First-principles data

According to DFT (r2SCAN), a neutral native oxygen interstitial (O_i) in K2 O3 Pb2 (I2_13) (28-atom cell) has a largest shift of a host atom of 0.321 Å.
According to rMS-RPBEl, a (001)-oriented Ge6 Mo1 Ti2 surface (C222) (6.7 Å film) has a work function of 3.94 eV.